FeCoNi3 in Cm | r2SCAN meta-GGA | lattice parameter a: 4.289 Å | length of lattice vector b: 2.473 Å | unit-cell parameter c: 10.29 Å | D_calc: 8.943 g/cm3 | mean nearest-neighbor separation: 2.468 Å | average bond length from Fe to its 12 closest atoms: 2.488 Å